r2SCAN meta-GGA gives orthorhombic CrS$_3$Y (Pnma) an electron DOS mass of 0.86 m₀, a hole DOS mass of 3.48 m₀, a closest approach in energy of the next band to the lowest conduction band in the vicinity of the CBM of 0.00 eV, a m*$_e$ along the lightest axis of 0.66 m₀, a m*$_e$ along the heaviest axis of 4.68 m₀ and an energy separation between the CBM and the opposite-spin conduction band edge of 0.87 eV.
r2SCAN meta-GGA gives SrAg2GeS4 (I-42m) an electron DOS mass of 0.24 m₀, a hole DOS mass of 0.53 m₀, a closest approach in energy of the next band to the lowest conduction band in the vicinity of the CBM of 1.91 eV, a m*$_e$ along the lightest axis of 0.21 m₀, a m*$_e$ along the heaviest axis of 0.36 m₀ and an energy separation between the CBM and the opposite-spin conduction band edge of 0.00 eV.
a calculation of effective masses (r²SCAN on HSE06's structure, without spin-orbit coupling) gives monoclinic F$_5$Ga$_3$O$_8$Se$_2$ (C2/c) an electron DOS mass of 0.53 m₀, a hole DOS mass of 11.01 m₀, a mean hole effective mass m$_h$* of 9.88 m₀, a closest approach in energy of the next band to the lowest conduction band in the vicinity of the CBM of 0.62 eV, a m*$_e$ along the lightest axis of 0.44 m₀ and a m*$_e$ along the heaviest axis of 0.60 m₀.
a calculation of effective masses (r²SCAN on HSE06's structure, without spin-orbit coupling) predicts that monoclinic Cl$_4$Se$_3$Zn$_5$ (C2/m) has an electron DOS mass of 0.30 m₀, a hole DOS mass of 2.41 m₀, a mean hole effective mass m$_h$* of 0.81 m₀, a closest approach in energy of the next band to the lowest conduction band in the vicinity of the CBM of 0.24 eV, a m*$_e$ along the lightest axis of 0.26 m₀ and a m*$_e$ along the heaviest axis of 0.41 m₀.
r²SCAN+rVV10 predicts that monoclinic CdF$_5$InOZn (P2$_1$/c) has an electron DOS mass of 0.38 m₀, a hole DOS mass of 8.83 m₀, a closest approach in energy of the next band to the lowest conduction band in the vicinity of the CBM of 0.82 eV, a m*$_e$ along the lightest axis of 0.37 m₀, a m*$_e$ along the heaviest axis of 0.39 m₀ and an energy separation between the CBM and the opposite-spin conduction band edge of 0.00 eV.
r2SCAN meta-GGA gives orthorhombic MgO$_5$Zn$_4$ (Cmc2$_1$) an electron DOS mass of 0.25 m₀, a hole DOS mass of 3.14 m₀, a closest approach in energy of the next band to the lowest conduction band in the vicinity of the CBM of 3.34 eV, a m*$_e$ along the lightest axis of 0.25 m₀, a m*$_e$ along the heaviest axis of 0.26 m₀ and an energy separation between the CBM and the opposite-spin conduction band edge of 0.00 eV.
r²SCAN+rVV10 gives spinel Al$_2$S$_4$Zn an electron DOS mass of 0.89 m₀, a hole DOS mass of 5.62 m₀, a closest approach in energy of the next band to the lowest conduction band in the vicinity of the CBM of 0.00 eV, a m*$_e$ along the lightest axis of 0.43 m₀, a m*$_e$ along the heaviest axis of 0.43 m₀ and an energy separation between the CBM and the opposite-spin conduction band edge of 0.00 eV.
r2SCAN meta-GGA predicts that orthorhombic Ba$_2$O$_6$PbTi (Pmc2$_1$) has an electron DOS mass of 0.53 m₀, a hole DOS mass of 6.59 m₀, a closest approach in energy of the next band to the lowest conduction band in the vicinity of the CBM of 2.25 eV, a m*$_e$ along the lightest axis of 0.46 m₀, a m*$_e$ along the heaviest axis of 0.58 m₀ and an energy separation between the CBM and the opposite-spin conduction band edge of 0.00 eV.